## Ta<sub>3</sub>Nb<sub>5</sub>Pb [#44]
OFR2 results
remark: doubtful: it includes the strain energy of another functional's geometry
mixing energy relative to Nb<sub>8</sub>Pb and Ta<sub>8</sub>Pb in the I4/mmm structure: -2.167 meV/atom